DFT (r2SCAN) predicts that tetragonal SrW3 [P4/nmm, #129] has a net magnetic moment μ of 0.06 μB per atom. r2SCAN+rVV10 predicts that orthorhombic Mg3O2S [Pmmn, #59] has a net magnetic moment μ of 0.00 μB per atom. DFT (r2SCAN) predicts that CaHg2O3 [Cmcm] has a net magnetic moment μ of 0.00 μB per atom. DFT (r2SCAN) predicts that rhombohedral Zr3TiO6 [R3, #146] has a net magnetic moment μ of 0.00 μB per atom. DFT (r2SCAN) gives orthorhombic In2O [Ibam, #72] a net magnetic moment μ of 0.00 μB per atom. DFT (r2SCAN) predicts that tetragonal Y6CrGe [P-4, #81] has a net magnetic moment μ of 0.00 μB per atom. r2SCAN+rVV10 predicts that B1 YP has a net magnetic moment μ of 0.00 μB per atom. r2SCAN+rVV10 predicts that monoclinic HfSn3O5 [P21/c, #14] has a net magnetic moment μ of 0.00 μB per atom.